Calculated properties

DD-RSH-CAM run on cubic magnesium zinc selenide (MgZn7Se8) (F-43m), iridium substituting for magnesium, atomically ordered alloy finished: dNN(Ir–Se) at q = -1 = 2.46 Å, off-center displacement of Ir (charge state -1) = 0.31 Å